Crystal & Space group & Case & Method & Remark & Local moment on the Ca atom (charge +3, in its PAW sphere) [μB] & Local moment on the Ca atom (charge +1, in its PAW sphere) [μB] \\
\hline
zirconium silicate (ZrSiO$_{4}$) & I4$_{1}$/amd & point defect Ca$_{\mathrm{Si}}$ & r2SCAN & this charge state isn't settled & 0.00 & 0.00 \\